We ran PBE0-D3(BJ) on gaseous ZrCl(OH)3 and found that its molecular dipole moment is 3.71 D, its HOMO eigenvalue is -8.63 eV, its calculated ε_LUMO − ε_HOMO is 8.05 eV, its ZPVE is 99.6 kJ/mol, its S⦵(298 K) is 399 J/(mol K) and its strongest infrared absorption peak, harmonic wavenumber is 4005 cm^-1.

When the surface reaction CH3C(O)NC_ads → CH3CO_ads + CN_ads over Ir(111) is calculated with optB88-vdW//rev-vdW-DF2 (remark: not checked against measurements), the ΔrE for separately adsorbed species is 0.30 eV.

We ran HSE on Co interstitial inside the layer of free-standing monolayer 2H-WS2 (remark: the same atoms are lower as another defect; such values missed their lab check) and found that its (+1/+2) thermodynamic transition level above the valence band edge is -0.28 eV, its (+1/+2) thermodynamic transition level below the conduction band edge is 2.64 eV, its ε(+2/+1) vs. vacuum is -6.40 eV, its (0/+1) thermodynamic transition level above the valence band edge is 0.71 eV, its (0/+1) thermodynamic transition level below the conduction band edge is 1.65 eV and its ε(+1/0) vs. vacuum is -5.41 eV.

We ran RPBE on the H interstitial next to a vacancy on the W sublattice in 2H-WSe2 (P63/mmc) (2H polytype, at the measured lattice, charge -1, C2v symmetry, local vibrational mode: the highest of 3, an asymmetric W-H-W stretch) (remark: the ground state's spin is unsure; may depend on the cell's size and k-points; rough, as the stretch pulls hard on its neighbours) and found that its ν_harm is 1270 cm^-1.

When N on O's site in amorphous InGaZnO4 of low density (5.24 g/cm³) (at an O site originally bonded to Ga at 1.82 Å, Zn at 1.90 Å, In at 2.11 Å) is calculated with r²SCAN (remark: a learned potential made the glass; not checked against measurements, and a related check on crystals missed; the RPA puts such levels lower in energy; one site in one model; includes a lasting rearrangement of the glass), the (-1/+1) thermodynamic transition level below the conduction band edge is 0.97 eV.

When the aqueous cleavage of the Si-N bond of Si(OSi(OH)3)(OH)2-NHSiH3 (a cluster model of nitride with silica on it) by water (helped by H3PO4) (3 additional explicit water molecules, 1 M etchant, associative mechanism) is calculated with LC-ωPBE-D3(BJ)/SMD//B3LYP-D4 (remark: this method missed its lab check; the change with temperature is unreliable; ωB97M-V's Si-N barriers are far below those from measured etch rates), the common logarithm of the transition-state theory (TST) rate per bond per second in 1 molar etchant at 80 °C is 4.9 and the common logarithm of the transition-state theory (TST) rate per bond per second in 1 molar etchant at 160 °C is 4.1.

When the reaction HfCl4 → HfCl3* + Cl* at a full inhibitor layer of (dimethylamino)trimethylsilane (bound by SiMe3(NMe2) + H* → SiC3H9* + C2H7N; 2.5 per nm²), less one molecule per cell, on amorphous HfO2 with 6.7×10¹⁴ OH/cm² (supercell area 1.19 nm², p_gas = 10 Pa) is calculated with transition-state theory on optB88-vdW//r2SCAN+rVV10 (remark: not checked against measurements; an unconfirmed saddle; in the adsorbed product the ligand only bridges to the surface; one patch of a glass that a learned potential made; with estimated vibrations), the log10 of the rate constant of the reverse reaction in s⁻¹ at 250 °C is 6.1.

When the reaction [CH3O3S]* + Hf(NMe2)4 → NMe2* + [CH3O3S]Hf(NMe2)3* (Hf(NMe2)4 = tetrakis(dimethylamido)hafnium) at a full inhibitor layer of methanesulfonic acid (bound by MeSO3H → CH3SO3* + ½ H2; 5.7 per nm²), less one molecule per cell, on bare Ru(0001) (1.57 nm² cell, gas at 10 Pa) is calculated with transition-state theory on rev-vdW-DF2//r2SCAN+rVV10 (remark: not checked against measurements; with estimated vibrations), the log10 k_fwd (k_fwd in s⁻¹, adsorbed reactant) at 250 °C is -9.2.